| compound | system | theory | remark | result |
|---|---|---|---|---|
| amorphous Ta2O5 with 4.7 OH/nm² after O-H* + Ru(dmpd)2 → O-Ru(dmpd)* + Hdmpd | H2 adsorbed, supercell area of 1.27 nm² | optB88-vdW//r²SCAN+rVV10 | not checked against measurements; one patch of a glass that a learned potential made; the precursor's own reaction is doubtful; the reference surface relaxed to a lower form; the slab has a lower form | molecular adsorption energy (negative if bound) -0.35 eV |
| β-Si3N4(0001) with 6.0 Cl and 6.0 NH per nm² | reaction N-H* + HfCp(NMe2)3 → N-Hf(C5H5)(NMe2)2* + HNMe2 (HfCp(NMe2)3 = (cyclopentadienyl)tris(dimethylamido)hafnium), 1.50 nm² cell, gas at 10 Pa | transition-state theory on r²SCAN+rVV10 | this method missed its lab check on sticking probabilities; a higher saddle may lie on the way; an unconfirmed saddle; an upper limit; with estimated vibrations | log10 of the prefactor of the reaction from the adsorbed state in s⁻¹ (250 °C) 8.5; log10 of the rate constant of the reaction from the adsorbed state in s⁻¹ (250 °C) -23.9 |
| pristine Co(0001) | reaction Co(CO)3(NO) → Co(CO)3* + NO*, lateral cell area 0.84 nm², under 10 Pa of gas | transition-state theory on optB88-vdW//r²SCAN+rVV10 | r2SCAN+rVV10 missed its lab check on sticking probabilities; with estimated vibrations | log10 of the rate constant of the reaction from the adsorbed state in s⁻¹ (250 °C) 9.3 |
| amorphous HfO2 film surface with an areal OH density of 6.7/nm² | ZrCl4 adsorbed on a full inhibitor layer of aniline (bound by aniline + OH* → C6H6N* + H2O; 4.2 per nm²), lateral cell area 1.19 nm², under 10 Pa of gas | transition-state theory on ωB97M-V//r²SCAN+rVV10 | not checked against measurements; one patch of a glass that a learned potential made; with estimated vibrations | log10 of the equilibrium fractional coverage by the intact molecule, ignoring reactions (250 °C) -7.6 |